DFT results

| crystal | symmetry | case | theory | remark | work function [eV] |
|---|---|---|---|---|---|
| ZrCoNiSn | F-43m, cubic | (110) facet, slab thickness = 11.0 Å | hybrid DFT (HSE06) | - | 3.94 |
| Ir<sub>4</sub>Ni | R-3m, rhombohedral | (10-11) facet, slab thickness = 7.0 Å | DFT-PBEsol | - | 5.28 |
| La<sub>2</sub>Ir | P-3m1, trigonal | (10-10) facet, slab thickness = 7.3 Å | r²SCAN+SOC | - | 2.52 |
| Sc2NO | C2/c | (110) surface, 9.5 Å film | DFT (r2SCAN) | - | 3.32 |
| Tb2Ni2Sn | P4/mbm | (100) surface, 3.6 Å film | DFT (r2SCAN) | - | 2.77 |
| ZrIn<sub>3</sub> | I4/mmm, tetragonal | (100) facet, slab thickness = 8.4 Å | DFT (LDA) | - | 4.38 |
| HfMoGe | Pnma, orthorhombic | (100) facet, slab thickness = 10.4 Å | BEEF-vdW | - | 3.55 |
| Ra<sub>2</sub>SrPtO<sub>6</sub> | Fm-3m, cubic | (110) facet, slab thickness = 12.1 Å | HSE03 | - | 4.72 |
| TiNb<sub>2</sub>Mo | Fm-3m, cubic | (110) facet, slab thickness = 4.5 Å | optB88-vdW | - | 4.49 |
| YZn<sub>2</sub>Ge<sub>2</sub> | Cmcm, orthorhombic | (001) facet, slab thickness = 7.9 Å | r²SCAN+SOC | - | 4.03 |
| BaAg<sub>2</sub>Al | R-3m, rhombohedral | (11-20) facet, slab thickness = 11.4 Å | DFT (r2SCAN) | - | 3.18 |
| V<sub>3</sub>Mo<sub>2</sub> | R-3m, rhombohedral | (11-20) facet, slab thickness = 6.3 Å | HISS | - | 4.78 |
| TaMoNiAl | F-43m, cubic | (110) facet, slab thickness = 8.7 Å | r²SCAN+rVV10 | - | 4.53 |
| InSb<sub>2</sub>Te<sub>4</sub> | - | neutral tellurium antisite on the indium site in a sheet, 28-atom supercell | WC | - | 4.53 |
| ZrAuCu | - | thin film exposing the (100) face, t ≈ 8 Å, outermost Au atoms replaced with Ti | hybrid DFT (HSE06) | doubtful | 3.59 |
| CaMgAu2 | - | (10-10) film, about 9 Å thick (on the ordered crystal's own axes) | DFT (r2SCAN) | - | 3.20 |
| LaCu<sub>2</sub>P<sub>2</sub> | I4/mmm, tetragonal | (100) facet, slab thickness = 11.6 Å | DFT (LDA) | - | 4.29 |
| BaIr<sub>2</sub>Sn<sub>2</sub> | P4/nmm, tetragonal | (100) facet, slab thickness = 9.1 Å | TASK | - | 3.16 |
| Rh<sub>2</sub>CoSe<sub>6</sub> | - | thin film exposing the (100) face, thickness t ≈ 9 Å (ordered-cell indices), Te substitution at the outermost Se sites | optB88-vdW | - | 4.62 |
| SrZn | - | thin film exposing the (001) face, ≈12-Å-thick layer | hybrid DFT (HSE06) | - | 2.74 |
| Ca<sub>2</sub>AuGa | Amm2, orthorhombic | (010) facet, slab thickness = 4.1 Å | hybrid DFT (HSE06) | - | 2.44 |
| Ti3Cu | P4/mmm | (110) surface, 4.0 Å film | DFT-PBEsol | - | 4.11 |
| Sc<sub>2</sub>NiAl<sub>4</sub>Ge<sub>2</sub> | I4/mmm, tetragonal | (101) facet, slab thickness = 7.8 Å | HSEsol | - | 4.20 |
| Sn3CuO4 | - | F substituting for O (next to 4 Sn) in a sheet, 1 in 16 | HISS | doubtful | 4.82 |
| Mn<sub>2</sub>Fe<sub>5</sub>Al | I4/mmm, tetragonal | (100) facet, slab thickness = 5.8 Å | DFT-PBEsol | doubtful | 4.86 |
| BaSrMgPd | R3m, rhombohedral | (11-20) facet, slab thickness = 11.4 Å | hybrid DFT (HSE06) | - | 2.68 |
| BaPdP | I4<sub>1</sub>md, tetragonal | (100) facet, slab thickness = 4.4 Å | r²SCAN+SOC | - | 1.92 |
| Hf3Cr2N5 | I4/mmm | (110) surface, 8.8 Å film | hybrid DFT (HSE06) | doubtful: this k-mesh is coarse for a metal | 2.35 |
| SrYPt2P2 | P-3m1 | (11-20) surface, 6.1 Å film | DFT-PBEsol | - | 4.02 |
| ZrMoN | P4/nmm | (101) surface, 11.8 Å film | optB88-vdW | - | 3.58 |
| CaPtZn<sub>3</sub> | Cmcm, orthorhombic | (110) facet, slab thickness = 15.4 Å | SOGGA | - | 3.94 |
| Fe<sub>2</sub>Co | P-6m2, hexagonal | (11-20) facet, slab thickness = 3.6 Å | HSEsol | doubtful: the cells may differ in a second way, such as a distortion that only some of them made, so their differences needn't come from the stated change | 3.61 |